First-principles data

Task: estimate the rev-vdW-DF2 result for B in place of one Cu atom in the top plane of the Cu(110) surface.
Answer: height of B above the clean surface's top atoms -0.59 Å, displacement of B from the lattice site 0.68 Å, distance from B to the nearest Cu 2.03 Å, Bader charge of B -0.20 e and largest displacement of a host atom 0.29 Å

Q: What does rev-vdW-DF2 give for the transition state for B penetration into the Rh(111) surface (between the most favorable on-surface site and the most favorable site in the first 2.15 Å below the surface, 1.8 B atoms/nm²)?
A: The height of B above the clean surface's top atoms is 0.77 Å, the distance from B to the nearest Rh is 1.88 Å and the Bader charge of B is 0.61 e.

Task: estimate the rev-vdW-DF2 result for B substituted for one Ta atom 3.7 Å beneath the N-terminated (10-11) surface of ε-TaN (B does not stay on-site when relaxed).
Answer: height of B above the clean surface's top atoms -3.00 Å, displacement of B from the lattice site 1.38 Å, distance from B to the nearest N 1.46 Å, Bader charge of B 1.10 e and largest displacement of a host atom 0.16 Å

Task: estimate the rev-vdW-DF2 result for the transition state for diffusion of B into the Ni/Si-terminated NiSi(111) surface (axes b < a < c, 1.3 B atoms/nm², between its most stable site up to 2.15 Å deep and that 2.15 to 4.3 Å deep) (remark: the saddle leads to a state with a displaced host atom).
Answer: height of B above the clean surface's top atoms -2.42 Å, distance from B to the nearest Si 1.99 Å, distance from B to the nearest Ni 2.01 Å and Bader charge of B -0.96 e

Q: What does rev-vdW-DF2 give for the RhAl(110) slab with one B atom substituted at the Al site 4.3 Å below its Al/Rh-terminated surface?
A: The height of B above the clean surface's top atoms is -3.95 Å, the displacement of B from the lattice site is 0.55 Å, the distance from B to the nearest Rh is 2.16 Å, the distance from B to the nearest Al is 2.51 Å, the Bader charge of B is 0.09 e and the largest displacement of a host atom is 0.14 Å.

Q: What does rev-vdW-DF2 give for subsurface interstitial B in stepped Mo(321) (1.8 B atoms/nm², lowest-energy site 2.15–4.3 Å below the surface)?
A: The height of B above the clean surface's top atoms is -5.18 Å, the distance from B to the nearest Mo is 1.99 Å and the Bader charge of B is -0.90 e.

Task: estimate the rev-vdW-DF2 result for B substituting for one Si atom at a depth of 3.8 Å in Co/Si-terminated CoSi<sub>2</sub>(110).
Answer: height of B above the clean surface's top atoms -4.27 Å, displacement of B from the lattice site 0.57 Å, distance from B to the nearest Co 2.02 Å, distance from B to the nearest Si 2.38 Å, Bader charge of B -0.17 e and largest displacement of a host atom 0.85 Å

Task: estimate the rev-vdW-DF2 result for B-doped Al(111) (one substitutional B in the topmost layer) (B does not stay on-site when relaxed).
Answer: height of B above the clean surface's top atoms -1.18 Å, displacement of B from the lattice site 2.03 Å, distance from B to the nearest Al 2.11 Å, Bader charge of B -2.88 e and largest displacement of a host atom 0.15 Å